[SCAN+rVV10] MoO2Cl2 (Cc): theoretical direct band gap = 2.429 eV
[r2SCANh+SOC] Cd₂HgZnSTe₃ (Amm2, no. 38): theoretical direct band gap = 0.498 eV